Crystal & Symmetry & System & Method & Remark & Surface energy [J/m²] \\
\hline
VSiO$_{3}$(001) surface & C2/c & 5.0 Å thick film & PBEsol & not the ground state & 1.00 \\